## TiTa3Mo4 intermetallic (Cmm2, no. 35), under biaxial strain of +1% in the (010) plane
LAK results
computed energy gap: 0.0 eV

## SiSn (P-6m2)
SCAN results
computed energy gap: 0.4 eV

## Bi2Se2ICl (Pmn21, no. 31)
HSE06@PBE results
computed energy gap: 2.2 eV

## InScAl2N4 (P3m1), -1% biaxial strain in the (10-10) plane
PBE results
computed energy gap: 1.6 eV